Computed values

CoBaF6 (11-20) surface [R-3m], film thickness 10.9 Å; DFT (r2SCAN); mean distance to the nearest neighbour: 1.958 Å; distance between the film's outermost nuclei: 9.955 Å; shortest distance between two atoms: 1.815 Å
PtCo2Fe (110) surface [P4mm], film thickness 5.6 Å; DFT (PBEsol); mean distance to the nearest neighbour: 2.419 Å; distance between the film's outermost nuclei: 3.831 Å; shortest distance between two atoms: 2.320 Å